First-principles data

[r²SCAN molecular dynamics] fluorinated monoclinic HfO2(-111) surface with 18.3 F atoms per nm², one impact of a neutral 25 eV Kr atom, 0° incidence, line of flight 1.14 Å from F located 1.0 Å above the top and 1.30 Å from Hf located 0.5 Å under the top, surface temperature 0 K, at the frame of greatest force on the projectile (remark: one trajectory, not a mean): force on the projectile = 20.1 eV/Å, distance from the projectile to the nearest Hf atom = 2.05 Å, depth of the projectile (below the host's highest atom, negative above it) = -0.80 Å
[r²SCAN molecular dynamics] uncovered TiN(100) substrate, one impact of a neutral 5 eV Cl atom, incident along the normal, aimed at a point 0.1 Å from the highest Ti atom, on a line that passes 0.10 Å from Ti 0.2 Å below the top and 0.10 Å from N 2.2 Å below the top, slab at 0 K, at the moment of the greatest force on the projectile (remark: one trajectory, not a mean): force on the projectile = 30.2 eV/Å, distance from the projectile to the nearest Ti atom = 1.65 Å, depth of the projectile (below the host's highest atom, negative above it) = -1.54 Å
[r²SCAN molecular dynamics] Si0.5Ge0.5(100)-(2×1), with one Cl on each dimer atom, one impact of a neutral 25 eV Ne atom, incident along the normal, aimed at a point 0.1 Å from the highest Si atom, on a line that passes 0.64 Å from Cl 1.9 Å above the top and 0.10 Å from Si at the top, slab at 0 K, at the moment of the greatest force on the projectile (remark: one trajectory, not a mean): force on the projectile = 38.4 eV/Å, distance from the projectile to the nearest Cl atom = 1.37 Å, depth of the projectile (below the host's highest atom, negative above it) = -2.90 Å, kinetic energy of the projectile = 7.41 eV